DFT results

SnN3Cl (P2_1/m) | DFT (PBEsol) | average Sn-site bond length (9 nearest neighbors) 2.853 Å